DFT results

We ran B3LYP-D4/C-PCM with 12 explicit outer waters on aqueous [Co(C3H4N2)(H2O)5]³⁺ (octahedral, singlet, ligand bound by 1 ring N, protonated at ring N; ligand, in any protonation state: imidazole) (remark: a species may have a lower form) and found that its mean Co–N_ring bond distance is 1.915 Å, its average Co–OH₂ bond length is 1.921 Å, its number of solute–outer water hydrogen bonds with the solute as donor is 10 and its number of hydrogen bonds donated to the solute by outer-shell water molecules is 0.00.